Relaxed structures from a DFT study of the etch step (*O)2SiCl2 + HCl(g) + H2O(g) → (*O)SiCl3 + *OH + H2O(g) (HCl breaking the Si-O back bond, with H2O as the proton's relay; once the site has reacted with 1 HCl) on α-cristobalite SiO2(101) with 4.9 single silanols per nm²

They can include metastable forms, forms that only their symmetry keeps from distorting, and reference structures, such as a clean host or a free molecule. Many lattices were held, and may come from another functional. Learned potentials proposed many of the starting structures, and made any amorphous part.

A slab (3 Cl, 19 H, 64 O and 32 Si atoms), relaxed in r2SCAN+rVV10 with the first 40 atoms held:
118
Lattice="12.8567 0 0 -2.0524 12.6918 0 0 0 25" pbc="T T F"
H 7.08 2.814 6
H 3.353 5.987 6
H -0.375 9.16 6
H 8.755 12.333 6
H 1.73 0.184 6.474
H 10.859 3.357 6.474
H 7.132 6.53 6.474
H 3.405 9.703 6.474
O 5.86 1.102 7.332
O 2.133 4.275 7.332
O 11.262 7.448 7.332
O 7.535 10.621 7.332
Si 6.589 2.542 7.355
Si 2.862 5.715 7.355
Si -0.866 8.888 7.355
Si 8.264 12.061 7.355
Si 2.254 0.295 7.843
O 9.267 0.518 7.774
Si 11.383 3.467 7.843
O 5.539 3.691 7.774
Si 7.656 6.64 7.843
O 1.812 6.864 7.774
Si 3.929 9.813 7.843
O 10.941 10.037 7.774
O 0 2.816 7.898
O 9.129 5.989 7.898
O 5.402 9.162 7.898
O 1.675 12.335 7.898
Si 5.232 0.017 8.345
O 2.383 1.84 8.29
Si 1.505 3.19 8.345
O 11.512 5.013 8.29
Si 10.634 6.363 8.345
O 7.785 8.186 8.29
Si 6.907 9.536 8.345
O 4.058 11.358 8.29
O 7.806 2.577 8.414
O 4.078 5.75 8.414
O 0.351 8.923 8.414
O 9.481 12.096 8.414
Si 9.103 1.723 8.834
Si 10.775 11.236 8.844
O 10.413 2.668 8.872
Si 5.38 4.891 8.856
O 6.682 5.846 8.863
Si 1.652 8.065 8.854
O 2.952 9.023 8.862
O -0.776 12.193 8.869
O 1.485 3.809 9.831
O 10.691 7.049 9.803
O 6.985 10.172 9.815
O 5.265 0.59 9.873
O 8.859 1.129 10.316
O 1.481 7.476 10.349
O 10.531 10.657 10.328
O 5.211 4.303 10.353
H 5.393 11.983 11.133
O 9.245 5.394 11.18
Si 10.02 6.812 11.243
Si 0.918 3.652 11.325
O 5.565 8.535 11.333
Si 6.299 9.969 11.263
Si 4.737 0.495 11.41
O 0.168 2.221 11.485
O 5.173 11.106 11.469
O -0.129 4.837 11.646
O 8.998 8.006 11.593
O 1.924 11.784 11.611
O 3.686 1.704 11.68
Si 9.414 1.405 11.807
Si -1.732 10.826 11.822
Si 5.754 4.541 11.866
Si 2.015 7.709 11.865
O -0.247 10.222 11.868
O 10.87 0.699 11.956
O 9.658 2.974 12.125
O 7.235 3.914 12.055
O 3.476 7.06 12.071
O 5.89 6.106 12.203
O 2.127 9.268 12.231
O -1.625 12.4 12.218
Si 12.389 1.028 12.344
Si 8.772 4.323 12.301
O 7.505 10.062 12.345
O 5.989 0.694 12.429
O 2.148 3.761 12.354
O 11.178 6.814 12.377
Si 5.011 7.45 12.402
Si 1.225 10.592 12.454
Si 8.777 9.146 12.727
O 8.419 0.721 12.84
Si 3.423 2.859 12.794
Si -0.336 6.002 12.756
O 0.958 6.954 12.842
O 10.108 10.073 12.835
O 4.74 3.798 12.881
Si 6.993 0.564 13.715
O 9.012 4.977 13.777
O 5.119 8.002 13.917
O 12.281 1.45 13.958
O 1.012 10.961 14.005
H 9.926 5.001 14.093
O 2.973 2.261 14.229
O -0.675 5.351 14.216
H 5.997 8.242 14.24
O 8.395 8.459 14.153
H 8.773 7.595 14.35
H 0.256 1.563 14.441
H 1.715 11.465 14.45
H 11.022 1.1 14.672
H 3.617 1.663 14.655
Cl 5.754 11.555 14.702
H 0.058 5.194 14.816
H 9.712 0.025 14.876
Cl 7.467 2.278 14.905
Cl 5.159 0.272 15.099
H 9.423 1.55 15.087
O 10.146 0.862 15.193

A slab (3 Cl, 19 H, 64 O and 32 Si atoms), relaxed in r2SCAN+rVV10 with the first 40 atoms held:
118
Lattice="12.8567 0 0 -2.0524 12.6918 0 0 0 25" pbc="T T F"
H 7.08 2.814 6
H 3.353 5.987 6
H -0.375 9.16 6
H 8.755 12.333 6
H 1.73 0.184 6.474
H 10.859 3.357 6.474
H 7.132 6.53 6.474
H 3.405 9.703 6.474
O 5.86 1.102 7.332
O 2.133 4.275 7.332
O 11.262 7.448 7.332
O 7.535 10.621 7.332
Si 6.589 2.542 7.355
Si 2.862 5.715 7.355
Si -0.866 8.888 7.355
Si 8.264 12.061 7.355
Si 2.254 0.295 7.843
O 9.267 0.518 7.774
Si 11.383 3.467 7.843
O 5.539 3.691 7.774
Si 7.656 6.64 7.843
O 1.812 6.864 7.774
Si 3.929 9.813 7.843
O 10.941 10.037 7.774
O 0 2.816 7.898
O 9.129 5.989 7.898
O 5.402 9.162 7.898
O 1.675 12.335 7.898
Si 5.232 0.017 8.345
O 2.383 1.84 8.29
Si 1.505 3.19 8.345
O 11.512 5.013 8.29
Si 10.634 6.363 8.345
O 7.785 8.186 8.29
Si 6.907 9.536 8.345
O 4.058 11.358 8.29
O 7.806 2.577 8.414
O 4.078 5.75 8.414
O 0.351 8.923 8.414
O 9.481 12.096 8.414
Si 9.107 1.723 8.836
Si 10.772 11.236 8.841
O 10.412 2.675 8.869
Si 5.378 4.892 8.854
O 6.683 5.843 8.866
Si 1.652 8.063 8.852
O 2.95 9.026 8.865
O -0.775 12.188 8.869
O 1.499 3.91 9.779
O 10.673 7.028 9.815
O 6.977 10.158 9.821
O 5.236 0.557 9.908
O 8.911 1.138 10.324
O 5.204 4.288 10.347
O 1.488 7.457 10.342
O 10.505 10.636 10.31
O 9.283 5.336 11.221
Si 0.97 3.676 11.271
Si 10.023 6.774 11.265
O 5.545 8.484 11.253
Si 6.276 9.93 11.26
Si 4.621 0.425 11.404
O 0.426 2.159 11.363
O 5.177 11.075 11.527
O 8.988 7.952 11.635
O 1.788 11.721 11.558
O 3.616 1.673 11.678
O -0.16 4.755 11.669
O 11.105 0.768 11.824
Si 9.597 1.339 11.768
O -0.293 10.066 11.819
Si -1.742 10.775 11.795
H 5.572 11.904 11.85
Si 5.777 4.502 11.852
Si 2.018 7.654 11.862
O 7.249 3.864 12.021
O 3.485 7.025 12.079
O 9.667 2.9 12.174
O 5.897 6.064 12.206
O 2.125 9.217 12.242
O -1.494 12.332 12.172
Si 12.614 1.03 12.299
O 2.23 3.895 12.25
Si 8.786 4.248 12.317
O 11.194 6.795 12.385
Si 5.026 7.421 12.363
O 7.463 9.988 12.369
Si 1.152 10.493 12.406
O 5.737 0.537 12.627
Si 3.399 2.895 12.732
Si 8.766 9.118 12.747
O 8.706 0.421 12.766
Si -0.346 5.944 12.764
O 0.967 6.877 12.825
O 10.085 10.059 12.817
O 4.782 3.719 12.872
H 9.247 0.076 13.522
O 8.969 4.871 13.813
O -0.238 1.521 13.864
O 5.189 8.013 13.862
O 0.889 10.866 13.956
Si 6.251 0.426 14.141
H 0.649 1.701 14.215
O 2.8 2.365 14.152
H 9.873 4.859 14.158
O -0.709 5.322 14.228
H 6.095 8.156 14.169
O 8.405 8.448 14.189
H 8.862 7.635 14.425
H 1.599 11.195 14.516
Cl 5.116 11.384 14.634
H 11.22 0.378 14.699
H 3.34 1.757 14.676
H -0.033 4.81 14.68
O 8.403 12.469 14.697
Cl 7.202 2.078 14.801
Cl 4.634 0.317 15.475
H 8.161 12.325 15.616

A slab (3 Cl, 19 H, 64 O and 32 Si atoms), relaxed in r2SCAN+rVV10 with the first 40 atoms held:
118
Lattice="12.8567 0 0 -2.0524 12.6918 0 0 0 25" pbc="T T F"
H 7.08 2.814 6
H 3.353 5.987 6
H -0.375 9.16 6
H 8.755 12.333 6
H 1.73 0.184 6.474
H 10.859 3.357 6.474
H 7.132 6.53 6.474
H 3.405 9.703 6.474
O 5.86 1.102 7.332
O 2.133 4.275 7.332
O 11.262 7.448 7.332
O 7.535 10.621 7.332
Si 6.589 2.542 7.355
Si 2.862 5.715 7.355
Si -0.866 8.888 7.355
Si 8.264 12.061 7.355
Si 2.254 0.295 7.843
O 9.267 0.518 7.774
Si 11.383 3.467 7.843
O 5.539 3.691 7.774
Si 7.656 6.64 7.843
O 1.812 6.864 7.774
Si 3.929 9.813 7.843
O 10.941 10.037 7.774
O 0 2.816 7.898
O 9.129 5.989 7.898
O 5.402 9.162 7.898
O 1.675 12.335 7.898
Si 5.232 0.017 8.345
O 2.383 1.84 8.29
Si 1.505 3.19 8.345
O 11.512 5.013 8.29
Si 10.634 6.363 8.345
O 7.785 8.186 8.29
Si 6.907 9.536 8.345
O 4.058 11.358 8.29
O 7.806 2.577 8.414
O 4.078 5.75 8.414
O 0.351 8.923 8.414
O 9.481 12.096 8.414
Si 9.1 1.725 8.846
Si 5.373 4.892 8.846
O 10.414 2.662 8.873
O 6.68 5.842 8.864
Si 1.651 8.065 8.86
O 2.953 9.024 8.862
Si 10.779 11.239 8.858
O -0.769 12.189 8.866
O 1.58 3.806 9.827
O 10.677 6.993 9.832
O 6.967 10.148 9.827
O 5.299 0.612 9.852
O 5.124 4.286 10.315
O 8.822 1.178 10.352
O 1.463 7.516 10.366
O 10.557 10.722 10.372
H 5.281 11.825 10.745
O 9.136 5.37 11.182
Si 4.604 0.45 11.302
O 0.06 2.197 11.254
Si 0.891 3.596 11.26
Si 9.986 6.75 11.271
O 5.479 8.511 11.314
Si 6.254 9.928 11.264
O 5.189 11.147 11.426
O 1.843 11.696 11.365
O 3.519 1.624 11.541
O -0.107 4.832 11.506
O 9.009 7.994 11.597
Si 5.636 4.495 11.835
Si 9.36 1.433 11.856
Si 1.924 7.697 11.914
Si 11.03 10.914 11.912
O 10.807 0.746 12.004
O 7.106 3.834 11.974
O 3.396 7.081 12.136
O -0.335 10.336 12.081
O 5.784 6.057 12.195
Si 12.328 1.162 12.341
O 9.51 2.989 12.28
Si 8.602 4.346 12.323
O 2.009 9.256 12.336
O 5.744 0.66 12.437
O 1.999 3.553 12.432
O 11.119 6.672 12.429
Si 4.949 7.428 12.409
O 7.413 9.977 12.39
Si 1.206 10.648 12.434
O -1.748 12.479 12.353
Si -0.37 5.856 12.738
Si 3.351 2.709 12.752
O 4.596 3.736 12.805
O 0.855 6.909 12.837
Si 8.727 9.098 12.754
O 8.38 0.682 12.906
O 9.996 10.107 12.856
Si 6.9 0.516 13.526
O 8.68 5.148 13.719
O 12.352 1.865 13.831
H -0.28 2.812 13.907
O 5.134 7.997 13.909
O 1.284 11.32 13.917
O -0.475 4.906 14.046
H 2.956 1.051 14.218
O 3.254 1.967 14.181
H 8.661 7.425 14.236
H 6.036 8.142 14.225
O 8.386 8.348 14.153
H 2.096 11.184 14.419
H 9.084 4.789 14.542
Cl 4.703 11.444 14.524
H 11.069 1.673 14.793
H 11.729 5.009 14.766
H 9.473 1.496 14.948
Cl 6.749 1.992 14.922
O 10.289 1.702 15.433
H 10.224 2.802 15.791
Cl 10.201 4.358 16.203

A slab (3 Cl, 19 H, 64 O and 32 Si atoms), relaxed in r2SCAN+rVV10 with the first 40 atoms held:
118
Lattice="12.8567 0 0 -2.0524 12.6918 0 0 0 25" pbc="T T F"
H 7.08 2.814 6
H 3.353 5.987 6
H -0.375 9.16 6
H 8.755 12.333 6
H 1.73 0.184 6.474
H 10.859 3.357 6.474
H 7.132 6.53 6.474
H 3.405 9.703 6.474
O 5.86 1.102 7.332
O 2.133 4.275 7.332
O 11.262 7.448 7.332
O 7.535 10.621 7.332
Si 6.589 2.542 7.355
Si 2.862 5.715 7.355
Si -0.866 8.888 7.355
Si 8.264 12.061 7.355
Si 2.254 0.295 7.843
O 9.267 0.518 7.774
Si 11.383 3.467 7.843
O 5.539 3.691 7.774
Si 7.656 6.64 7.843
O 1.812 6.864 7.774
Si 3.929 9.813 7.843
O 10.941 10.037 7.774
O 0 2.816 7.898
O 9.129 5.989 7.898
O 5.402 9.162 7.898
O 1.675 12.335 7.898
Si 5.232 0.017 8.345
O 2.383 1.84 8.29
Si 1.505 3.19 8.345
O 11.512 5.013 8.29
Si 10.634 6.363 8.345
O 7.785 8.186 8.29
Si 6.907 9.536 8.345
O 4.058 11.358 8.29
O 7.806 2.577 8.414
O 4.078 5.75 8.414
O 0.351 8.923 8.414
O 9.481 12.096 8.414
Si 9.104 1.72 8.845
Si 5.38 4.893 8.849
Si 10.777 11.24 8.849
O 10.409 2.669 8.87
O 6.679 5.85 8.861
Si 1.651 8.063 8.856
O 2.95 9.025 8.863
O -0.769 12.187 8.867
O 1.531 3.847 9.813
O 10.665 7.042 9.808
O 6.978 10.151 9.824
O 5.254 0.596 9.867
O 8.871 1.123 10.339
O 5.213 4.288 10.333
O 10.538 10.693 10.347
O 1.468 7.485 10.353
H 5.42 11.982 10.792
O 9.151 5.45 11.207
Si 9.977 6.841 11.248
O 0.11 2.2 11.264
Si 0.875 3.628 11.266
O 5.431 8.612 11.348
Si 6.245 10.002 11.258
Si 4.623 0.511 11.358
O 5.207 11.243 11.377
O 1.842 11.774 11.539
O 3.575 1.717 11.603
O -0.17 4.826 11.565
O 8.984 8.07 11.576
Si 9.449 1.437 11.829
Si 5.703 4.563 11.855
Si 1.944 7.69 11.892
Si 11.05 10.897 11.866
O 10.892 0.758 12.007
O -0.333 10.254 12.007
O 9.606 3.019 12.087
O 7.173 3.934 12.114
O 5.832 6.142 12.144
O 3.412 7.076 12.135
Si 8.717 4.354 12.322
O 2.043 9.26 12.261
O -1.649 12.454 12.282
Si 12.422 1.143 12.365
O 2.037 3.7 12.381
O 11.137 6.819 12.378
Si 4.954 7.476 12.409
O 7.407 10.053 12.386
Si 1.184 10.606 12.439
O 5.796 0.731 12.456
Si -0.406 5.936 12.724
Si 8.716 9.172 12.739
Si 3.359 2.847 12.769
O 4.644 3.832 12.825
O 0.874 6.919 12.834
O 8.428 0.763 12.88
O 10.012 10.144 12.853
Si 6.975 0.585 13.529
O 12.548 1.836 13.827
O 8.976 4.965 13.806
O 5.132 7.995 13.929
O 1.202 11.081 14.006
H 9.895 4.943 14.116
O -0.782 5.197 14.128
O 8.357 8.434 14.144
O 3.028 2.206 14.204
H 6.032 8.182 14.227
H -0.352 4.352 14.313
H 8.768 7.582 14.326
H 0.261 1.407 14.483
H 0.346 11.098 14.457
Cl 4.798 11.499 14.507
H 3.646 1.652 14.711
Cl 6.75 2.045 14.934
H 2.053 12.169 15.133
O 4.047 0.231 15.759
H 2.41 0.073 16.14
Cl -0.926 12.435 16.07
H 4.823 0.193 16.329

A slab (3 Cl, 19 H, 64 O and 32 Si atoms), relaxed in r2SCAN+rVV10 with the first 40 atoms held:
118
Lattice="12.8567 0 0 -2.0524 12.6918 0 0 0 25" pbc="T T F"
H 7.08 2.814 6
H 3.353 5.987 6
H -0.375 9.16 6
H 8.755 12.333 6
H 1.73 0.184 6.474
H 10.859 3.357 6.474
H 7.132 6.53 6.474
H 3.405 9.703 6.474
O 5.86 1.102 7.332
O 2.133 4.275 7.332
O 11.262 7.448 7.332
O 7.535 10.621 7.332
Si 6.589 2.542 7.355
Si 2.862 5.715 7.355
Si -0.866 8.888 7.355
Si 8.264 12.061 7.355
Si 2.254 0.295 7.843
O 9.267 0.518 7.774
Si 11.383 3.467 7.843
O 5.539 3.691 7.774
Si 7.656 6.64 7.843
O 1.812 6.864 7.774
Si 3.929 9.813 7.843
O 10.941 10.037 7.774
O 0 2.816 7.898
O 9.129 5.989 7.898
O 5.402 9.162 7.898
O 1.675 12.335 7.898
Si 5.232 0.017 8.345
O 2.383 1.84 8.29
Si 1.505 3.19 8.345
O 11.512 5.013 8.29
Si 10.634 6.363 8.345
O 7.785 8.186 8.29
Si 6.907 9.536 8.345
O 4.058 11.358 8.29
O 7.806 2.577 8.414
O 4.078 5.75 8.414
O 0.351 8.923 8.414
O 9.481 12.096 8.414
Si 9.105 1.72 8.845
O 10.408 2.67 8.87
Si 5.374 4.892 8.851
O 6.679 5.844 8.864
Si 1.654 8.067 8.852
O 2.954 9.028 8.861
Si 10.78 11.237 8.85
O -0.772 12.192 8.864
O 5.313 0.629 9.845
O 1.482 3.857 9.816
O 10.651 6.995 9.831
O 6.975 10.147 9.828
O 8.892 1.104 10.335
O 5.143 4.295 10.33
O 10.58 10.663 10.344
O 1.481 7.51 10.352
H 5.296 11.857 10.733
Si 4.588 0.482 11.28
O 0.017 2.243 11.256
Si 0.814 3.661 11.271
O 9.062 5.485 11.278
Si 9.964 6.831 11.283
Si 6.26 9.961 11.266
O 1.785 11.75 11.314
O 5.522 8.529 11.362
O 5.171 11.161 11.39
O 3.525 1.679 11.497
O -0.188 4.867 11.639
O 9.008 8.105 11.573
Si 9.393 1.434 11.843
Si 5.641 4.498 11.859
Si 1.956 7.74 11.886
Si 11.076 10.911 11.867
O 7.111 3.848 12.031
O 10.833 0.768 12.139
O 9.549 3.015 12.088
O 3.415 7.103 12.131
O -0.306 10.303 12.084
O 5.782 6.058 12.229
O -1.663 12.493 12.183
Si 12.389 1.151 12.347
Si 8.628 4.332 12.329
O 2.085 9.311 12.256
O 1.997 3.654 12.37
O 11.104 6.792 12.426
Si 4.964 7.44 12.435
O 7.42 10.08 12.396
Si 1.234 10.669 12.393
O 5.695 0.654 12.452
Si 3.298 2.759 12.696
Si 8.739 9.196 12.742
O 4.591 3.723 12.818
Si -0.384 5.995 12.808
O 0.864 7.02 12.819
O 8.34 0.743 12.86
O 10.02 10.186 12.851
Si 6.887 0.538 13.515
O -0.277 1.771 13.848
O 8.85 4.883 13.831
O 5.132 7.996 13.944
O 1.373 11.331 13.879
H 0.635 1.924 14.144
O 2.912 1.988 14.079
O 8.375 8.462 14.146
H 7.859 12.06 14.18
H 3.292 1.118 14.252
O -0.443 5.382 14.289
H 6.032 8.156 14.257
H 9.385 4.293 14.398
H 8.891 7.69 14.403
H 2.153 11.075 14.383
Cl 4.746 11.438 14.479
H 11.738 4.756 14.594
H 11.289 2.646 14.705
Cl 6.626 1.971 14.929
O 10.699 3.308 15.127
Cl 8.327 12.16 15.372
H 10.549 2.988 16.022

A slab (3 Cl, 19 H, 64 O and 32 Si atoms), relaxed in r2SCAN+rVV10 with the first 40 atoms held:
118
Lattice="12.8567 0 0 -2.0524 12.6918 0 0 0 25" pbc="T T F"
H 7.08 2.814 6
H 3.353 5.987 6
H -0.375 9.16 6
H 8.755 12.333 6
H 1.73 0.184 6.474
H 10.859 3.357 6.474
H 7.132 6.53 6.474
H 3.405 9.703 6.474
O 5.86 1.102 7.332
O 2.133 4.275 7.332
O 11.262 7.448 7.332
O 7.535 10.621 7.332
Si 6.589 2.542 7.355
Si 2.862 5.715 7.355
Si -0.866 8.888 7.355
Si 8.264 12.061 7.355
Si 2.254 0.295 7.843
O 9.267 0.518 7.774
Si 11.383 3.467 7.843
O 5.539 3.691 7.774
Si 7.656 6.64 7.843
O 1.812 6.864 7.774
Si 3.929 9.813 7.843
O 10.941 10.037 7.774
O 0 2.816 7.898
O 9.129 5.989 7.898
O 5.402 9.162 7.898
O 1.675 12.335 7.898
Si 5.232 0.017 8.345
O 2.383 1.84 8.29
Si 1.505 3.19 8.345
O 11.512 5.013 8.29
Si 10.634 6.363 8.345
O 7.785 8.186 8.29
Si 6.907 9.536 8.345
O 4.058 11.358 8.29
O 7.806 2.577 8.414
O 4.078 5.75 8.414
O 0.351 8.923 8.414
O 9.481 12.096 8.414
Si 5.373 4.892 8.847
Si 10.778 11.233 8.848
Si 9.106 1.724 8.852
O 10.414 2.667 8.872
O 6.68 5.841 8.864
Si 1.652 8.066 8.853
O 2.951 9.03 8.861
O -0.775 12.191 8.866
O 1.498 3.845 9.819
O 10.685 7.016 9.819
O 6.974 10.156 9.823
O 5.294 0.609 9.855
O 5.13 4.286 10.319
O 1.482 7.499 10.35
O 10.555 10.632 10.327
O 8.895 1.173 10.373
H 5.309 11.855 10.718
O 9.136 5.424 11.175
Si 4.612 0.481 11.316
O 0.094 2.218 11.306
Si 0.855 3.655 11.284
Si 9.992 6.8 11.259
O 5.497 8.554 11.345
Si 6.278 9.965 11.271
O 5.23 11.201 11.423
O 1.785 11.764 11.4
O 3.575 1.697 11.557
O -0.169 4.845 11.627
O 9.002 8.041 11.563
Si 5.669 4.513 11.829
Si 11.074 10.845 11.844
Si 9.415 1.475 11.88
Si 1.962 7.712 11.885
O 7.136 3.845 11.96
O -0.303 10.231 12.015
O 10.859 0.799 12.138
O 3.427 7.08 12.118
O 9.559 3.043 12.233
O 5.822 6.078 12.164
O -1.662 12.428 12.159
Si 12.431 1.104 12.343
Si 8.628 4.379 12.303
O 2.082 9.28 12.27
O 5.768 0.641 12.441
O 2.041 3.677 12.378
O 11.117 6.759 12.419
Si 4.975 7.438 12.409
O 7.444 10.031 12.389
Si 1.217 10.631 12.406
Si 3.348 2.805 12.73
Si 8.746 9.129 12.74
O 4.645 3.764 12.832
Si -0.377 5.959 12.808
O 0.879 6.979 12.82
O 10.035 10.116 12.845
O 8.408 0.772 12.945
Si 6.926 0.498 13.532
O 8.714 5.161 13.711
O -0.264 1.627 13.892
O 5.153 7.965 13.926
O 1.327 11.285 13.891
O 2.96 2.091 14.139
O 8.398 8.374 14.135
H 0.624 1.832 14.223
H 8.716 7.467 14.242
H 6.055 8.122 14.236
O -0.431 5.306 14.269
H 3.574 1.468 14.538
H 9.037 4.708 14.525
Cl 4.841 11.419 14.501
H 1.37 10.692 14.645
H 9.718 1.065 14.731
H 11.641 4.929 14.699
H 11.274 1.401 14.83
Cl 6.616 1.937 14.948
O 10.415 1.36 15.341
H 10.217 2.483 15.674
Cl 10.108 3.991 16.101

A slab (3 Cl, 17 H, 63 O and 32 Si atoms), relaxed in r2SCAN+rVV10 with the first 40 atoms held:
115
Lattice="12.8567 0 0 -2.0524 12.6918 0 0 0 25" pbc="T T F"
H 7.08 2.814 6
H 3.353 5.987 6
H -0.375 9.16 6
H 8.755 12.333 6
H 1.73 0.184 6.474
H 10.859 3.357 6.474
H 7.132 6.53 6.474
H 3.405 9.703 6.474
O 5.86 1.102 7.332
O 2.133 4.275 7.332
O 11.262 7.448 7.332
O 7.535 10.621 7.332
Si 6.589 2.542 7.355
Si 2.862 5.715 7.355
Si -0.866 8.888 7.355
Si 8.264 12.061 7.355
Si 2.254 0.295 7.843
O 9.267 0.518 7.774
Si 11.383 3.467 7.843
O 5.539 3.691 7.774
Si 7.656 6.64 7.843
O 1.812 6.864 7.774
Si 3.929 9.813 7.843
O 10.941 10.037 7.774
O 0 2.816 7.898
O 9.129 5.989 7.898
O 5.402 9.162 7.898
O 1.675 12.335 7.898
Si 5.232 0.017 8.345
O 2.383 1.84 8.29
Si 1.505 3.19 8.345
O 11.512 5.013 8.29
Si 10.634 6.363 8.345
O 7.785 8.186 8.29
Si 6.907 9.536 8.345
O 4.058 11.358 8.29
O 7.806 2.577 8.414
O 4.078 5.75 8.414
O 0.351 8.923 8.414
O 9.481 12.096 8.414
Si 9.105 1.719 8.852
O 10.408 2.671 8.87
Si 5.379 4.893 8.851
O 6.679 5.85 8.862
Si 1.651 8.064 8.853
O 2.953 9.021 8.863
Si 10.779 11.237 8.853
O -0.776 12.193 8.862
O 1.538 3.879 9.801
O 10.659 7.053 9.803
O 6.955 10.152 9.829
O 5.252 0.614 9.851
O 5.202 4.299 10.34
O 1.459 7.478 10.346
O 10.553 10.675 10.349
O 8.912 1.128 10.365
H 5.502 12.043 10.847
O 0.102 2.242 11.218
Si 0.866 3.669 11.246
O 9.071 5.54 11.208
Si 9.949 6.897 11.237
O 1.562 11.74 11.194
Si 4.485 0.42 11.269
O 5.376 8.634 11.345
Si 6.214 10.009 11.257
O 5.209 11.289 11.38
O 3.54 1.707 11.546
O -0.165 4.872 11.561
O 8.991 8.154 11.554
Si 9.467 1.523 11.848
Si 5.672 4.569 11.869
Si 1.908 7.737 11.884
Si 11.021 10.92 11.881
O 9.604 3.116 12.027
O 10.906 0.866 12.129
O 7.15 3.977 12.144
O -0.406 10.223 12.133
O 5.764 6.151 12.169
O 3.366 7.116 12.173
O 2.016 9.319 12.19
O -1.645 12.493 12.195
Si 8.687 4.422 12.316
Si 1.131 10.663 12.338
Si 12.47 1.194 12.359
O 2.025 3.708 12.374
O 11.099 6.842 12.374
Si 4.911 7.503 12.423
O 7.35 10.064 12.403
H 4.171 12.384 12.401
O 5.525 0.365 12.511
Si 3.337 2.819 12.711
Si -0.43 5.981 12.718
Si 8.686 9.218 12.743
O 4.621 3.795 12.825
O 0.831 6.985 12.833
O 8.406 0.902 12.908
O 9.929 10.245 12.865
O -0.12 1.855 13.821
O 8.973 4.998 13.808
O 1.31 11.314 13.819
O 5.115 8.051 13.93
H 0.797 1.818 14.136
O 2.961 2.102 14.127
H 9.898 4.987 14.101
O -0.807 5.235 14.118
O 8.337 8.447 14.131
H 2.218 11.408 14.127
H 6.02 8.214 14.226
H -0.37 4.398 14.316
H 8.787 7.619 14.328
H 3.481 1.334 14.386
Si 8.12 0.732 14.483
Cl 5.287 11.579 14.821
Cl 6.818 2.137 15.124
Cl 9.851 0.91 15.514

A slab (3 Cl, 17 H, 63 O and 32 Si atoms), relaxed in r2SCAN+rVV10 with the first 40 atoms held:
115
Lattice="12.8567 0 0 -2.0524 12.6918 0 0 0 25" pbc="T T F"
H 7.08 2.814 6
H 3.353 5.987 6
H -0.375 9.16 6
H 8.755 12.333 6
H 1.73 0.184 6.474
H 10.859 3.357 6.474
H 7.132 6.53 6.474
H 3.405 9.703 6.474
O 5.86 1.102 7.332
O 2.133 4.275 7.332
O 11.262 7.448 7.332
O 7.535 10.621 7.332
Si 6.589 2.542 7.355
Si 2.862 5.715 7.355
Si -0.866 8.888 7.355
Si 8.264 12.061 7.355
Si 2.254 0.295 7.843
O 9.267 0.518 7.774
Si 11.383 3.467 7.843
O 5.539 3.691 7.774
Si 7.656 6.64 7.843
O 1.812 6.864 7.774
Si 3.929 9.813 7.843
O 10.941 10.037 7.774
O 0 2.816 7.898
O 9.129 5.989 7.898
O 5.402 9.162 7.898
O 1.675 12.335 7.898
Si 5.232 0.017 8.345
O 2.383 1.84 8.29
Si 1.505 3.19 8.345
O 11.512 5.013 8.29
Si 10.634 6.363 8.345
O 7.785 8.186 8.29
Si 6.907 9.536 8.345
O 4.058 11.358 8.29
O 7.806 2.577 8.414
O 4.078 5.75 8.414
O 0.351 8.923 8.414
O 9.481 12.096 8.414
Si 10.776 11.237 8.85
Si 9.105 1.719 8.854
O 10.409 2.671 8.87
Si 5.379 4.893 8.851
O 6.679 5.85 8.862
Si 1.651 8.065 8.854
O 2.954 9.022 8.865
O -0.775 12.189 8.865
O 1.547 3.878 9.803
O 10.666 7.051 9.803
O 6.947 10.155 9.829
O 5.257 0.602 9.852
O 5.203 4.299 10.341
O 10.529 10.669 10.339
O 8.92 1.135 10.369
O 1.457 7.496 10.354
H 5.458 12.036 10.928
O 0.151 2.204 11.21
Si 0.886 3.646 11.25
O 9.099 5.501 11.193
Si 9.96 6.87 11.236
Si 4.51 0.441 11.282
O 5.401 8.609 11.347
Si 6.218 9.997 11.263
O 1.602 11.748 11.265
O 5.185 11.247 11.419
O 3.542 1.721 11.508
O -0.166 4.831 11.57
O 8.987 8.113 11.56
Si 9.492 1.504 11.851
Si 5.681 4.555 11.87
Si 1.911 7.721 11.895
Si 11.029 10.884 11.862
O 10.939 0.852 12.102
O 9.618 3.093 12.071
O 7.161 3.961 12.132
O -0.392 10.176 12.051
O 5.774 6.134 12.185
O 3.374 7.103 12.161
O -1.623 12.451 12.202
Si 12.503 1.162 12.348
Si 8.697 4.404 12.316
O 2.007 9.293 12.267
O 2.037 3.699 12.386
O 11.111 6.816 12.372
Si 4.919 7.486 12.423
O 7.372 10.053 12.395
Si 1.127 10.645 12.351
O 5.556 0.478 12.514
H 4.119 12.419 12.541
Si 3.351 2.803 12.704
Si -0.425 5.948 12.719
Si 8.695 9.19 12.741
O 4.633 3.78 12.828
O 0.841 6.946 12.836
O 8.457 0.85 12.915
O 9.956 10.199 12.861
O -0.089 1.826 13.81
O 8.965 5.022 13.797
O 1.287 11.352 13.81
O 5.105 8.037 13.933
H 0.831 1.794 14.119
O 2.994 2.043 14.102
H 9.884 4.996 14.106
O -0.802 5.21 14.125
O 8.348 8.423 14.133
H 6.006 8.218 14.231
H 3.518 1.259 14.312
H -0.384 4.361 14.312
H 8.731 7.551 14.281
Si 8.203 0.697 14.497
H 1.334 10.779 14.58
Cl 5.315 11.578 14.851
Cl 6.969 2.154 15.157
Cl 9.965 0.826 15.486
